First-principles data

Calculations on orthorhombic Nb2CaO4 [Pmma, #51] with r2SCAN meta-GGA yield a bulk modulus of 166 GPa. With r2SCAN+U+rVV10, we obtain for monoclinic MnLiI3 [C2/m, #12] a bulk modulus of 13 GPa.